DFT results

* Se₂Zr (#164): PBE+D3(BJ) density 5.672 g/cm³, mean distance to the nearest neighbour 2.686 Å, lattice constant a 3.737 Å, lattice constant c 6.033 Å, mean distance from the Zr site to its 6 nearest neighbours 2.686 Å; vs measured: density = 5.48 g/cm³ (hexagonal), a = 3.79, c = 6.18 Å (CdI2 type)
* BaO₆SrTi₂ (#225), (110) biaxial strain, ε = -2.4%: LDA volume 11.5 Å³ per atom